DFT results

1. O vacancy with 2 N in place of 2 O beside it near the interface of amorphous Al₂O₃ on amorphous SiO₂, 0.6 Å into the amorphous Al2O3 from interface 1: DFT-r2SCAN (remark: one site in one model; a metastable level in HSE06; a nearby site is lower; a lower state of another sort isn't counted; includes a wider rearrangement of the stack; the same calculation in HSE06 missed its lab check) Fermi level above the amorphous Al₂O₃ VBM at which charge states +2 and +1 have equal formation energy 1.73 eV